DFT results

r²SCAN+rVV10//rev-vdW-DF2 predicts that the reaction Mo((CH3)3CN)2(N(CH3)2)2* + H* → Mo((CH3)3CN)2(N(CH3)2)* + HN(CH3)2* on Mo(111) (remark: this method puts whole depositions too far uphill) has a ΔE of reaction with adsorbates at infinite separation of -1.02 eV.
rev-vdW-DF2//r²SCAN+rVV10 gives (benzene)(1,3-cyclohexadiene)ruthenium adsorbed on a full inhibitor layer of acetylacetone (enol) (bound by Hacac + NH2* → C5H7O2* + NH3; 3.4 per nm²) on amorphous Si$_{3}$N$_{4}$ with 4.3 NH$_{2}$ and 4.3 NH per 100 Å² of surface (1.16 nm² cell) (remark: not checked against measurements; one patch of a glass that a learned potential made; the slab has a lower form) an E$_{ads}$ of the molecule (negative = bound) of -0.54 eV.